1. KLaRu2O6 (P4/mmm): DFT (PBEsol) density of states within about 0.2 eV of the Fermi level 0.690 states/eV per atom, spin polarisation near the Fermi level 7.12 %, largest spin moment on one atom 0.188 μB
2. P2TeSe8 (C2/m, no. 12): rVV10 (remark: doubtful: it relaxed to a cell whose proportions differ from the given one's by over 8%) energy of formation 0.11 eV per atom